We ran PBEsol on rescaled r2SCAN geometries on S bound to the Ir vacancy in iridium monosilicide (IrSi) in Pnma (S coordinated by 4 Si and 1 Ir, vacancy formation energy included, S from H2S releasing H2, removed Ir referenced to elemental Ir) (remark: not checked against measurements) and found that its solution energy (without zero-point energy) is 2.40 eV and its solution energy (with zero-point energy from r2SCAN) is 2.32 eV.

We ran optB86b-vdW on r2SCAN geometries on interstitial Ge in hafnium carbide (HfC) in Fm-3m (remark: not checked against measurements; it pushes an atom of C off its site) and found that its solution energy (against bulk Ge) is 6.64 eV.

When substitutional Mn on the O site in iridium oxide (IrO2) in P42/mnm is calculated with PBEsol on r2SCAN geometries (remark: not checked against measurements), the solution energy (against bulk Mn and O2) is 4.47 eV.

When substitutional Ga on the Ti site in titanium carbide (TiC) in Fm-3m (chemical-potential range limited by precipitation of the pure elements or by vacancies forming spontaneously, without other compounds as competing phases) is calculated with optB86b-vdW on r2SCAN geometries (remark: not checked against measurements), the solution energy (Ti-rich, Ga from bulk Ga) is 4.57 eV and the solution energy (C-rich, Ga from bulk Ga) is 3.71 eV.

When Be on Si's site in Ti3SiC2 in P63/mmc is calculated with PBEsol on r2SCAN geometries (remark: not checked against measurements), the solution energy (against bulk Be and bulk Si) is 1.49 eV.

We ran DFT (r2SCAN) on substitutional Bi on the C site in ditungsten carbide (W2C) in P-31m (lowest-energy inequivalent site) (remark: not checked against measurements) and found that its solution energy (against bulk Bi and diamond) is 9.38 eV.

We ran DFT (r2SCAN) on substitutional Y on the Si site in tantalum disilicide (TaSi2) in P6222 (chemical-potential range limited by precipitation of the pure elements or by vacancies forming spontaneously, without other compounds as competing phases) (remark: not checked against measurements) and found that its solution energy (Ta-rich, Y from bulk Y) is 2.51 eV and its solution energy (Si-rich, Y from bulk Y) is 3.20 eV.

When Ge on Si's site in Ni3Si in Pm-3m is calculated with DFT (r2SCAN) (remark: not checked against measurements), the solution energy (against bulk Ge and bulk Si) is 0.80 eV.

We ran PBEsol on r2SCAN geometries on interstitial Zn in zirconium carbide (ZrC) in Fm-3m (remark: not checked against measurements) and found that its solution energy (against bulk Zn) is 5.69 eV.

We ran PBEsol on r2SCAN geometries on substitutional W on the Al site in rhodium aluminide (RhAl) in Pm-3m (remark: not checked against measurements) and found that its solution energy (against bulk W and bulk Al) is 3.76 eV.

When substitutional Cr on the Si site in titanium disilicide (TiSi2) in Fddd is calculated with optB86b-vdW on r2SCAN geometries (remark: not checked against measurements), the solution energy (against bulk Cr and bulk Si) is 1.87 eV.

We ran DFT (r2SCAN) on an Ti atom inserted into amorphous ZrB2 (atom relaxed after insertion at the largest voids, unweighted mean over sites) (remark: not checked against measurements; a learned potential made the glass) and found that its solution energy (against bulk Ti) is -0.01 eV.

When one H2 molecule in amorphous Y2O3 network (min.-energy site, 1 cell, d(center–nearest atom) = 2.44 Å in pristine glass, min. contact d(H···O) = 2.27 Å) is calculated with r2SCAN+rVV10 (remark: not checked against measurements; a learned potential made the glass; for the intact gas, which may also react with the glass), the solution energy (from the free gas, negative if bound) is -0.01 eV and the zero-point correction to the solution energy is 0.13 eV.

We ran DFT (r2SCAN) on substitutional Si on the N site in tantalum nitride (TaN) in P-62m (chemical-potential range limited by precipitation of the pure elements or by vacancies forming spontaneously, without other compounds as competing phases) (remark: not checked against measurements; may not be converged with the cell's size) and found that its solution energy (Ta-rich, Si from bulk Si) is 3.89 eV and its solution energy (N-rich, Si from bulk Si) is 6.59 eV.

We ran DFT (r2SCAN) on an Al atom inserted into amorphous Ta2N (atom relaxed after insertion at the largest voids, unweighted mean over sites) (remark: not checked against measurements; a learned potential made the glass; the glass settled further at some sites; an estimate, as the glass settled further at some sites) and found that its solution energy (against bulk Al) is 0.23 eV.

We ran optB86b-vdW on r2SCAN geometries on substitutional Zn on the Mo site in dimolybdenum carbide (Mo2C) in Pbcn (remark: not checked against measurements) and found that its solution energy (against bulk Zn and bulk Mo) is 1.67 eV.